amorphous InGaZnO4 of low density (5.53 g/cm³), O atom (bonded to 2 In, 1 Ga and 1 Zn; 3.04 Å from the defect) at interstitial H (charge -1; as H on metal; nearest metals In at 1.8 Å, In at 2.3 Å, Ga at 3.2 Å, Zn at 3.5 Å and Ga at 3.5 Å); r2SCAN meta-GGA (remark: not checked against measurements; a learned potential made the glass; usually not the lowest form at this charge; without the cell's charged background, about 0.2 eV higher per unit of positive charge; with the core hole its sign may differ); ΔE<sub>B</sub>(O 1s, initial state) with respect to the pristine-film O average: 0.01 eV; initial-state contribution to the O 1s binding energy shift, referenced to the same atom with no defect present: -0.04 eV